Calculated properties

| Compound | Symmetry | System | Method | Result |
|---|---|---|---|---|
| HgZnSeSO<sub>8</sub> | Pm | - | PW91 | ΔE<sub>f</sub> -0.98 eV atom⁻¹ |
| Hf5NbC6 | C2/m | (010) surface, 4.9 Å film | r2SCAN meta-GGA | work function 3.49 eV |